* Rh2CoSb [I4/mmm], (100) surface, 7.9 Å film: HSE06 hybrid DFT magnetic moment 0.7 μ_B/atom
* ThCr2Si2-type GdIr2Si2, (100) slab, 6.1 Å slab: r2SCAN meta-GGA (remark: not the ground state) magnetic moment 1.5 μ_B/atom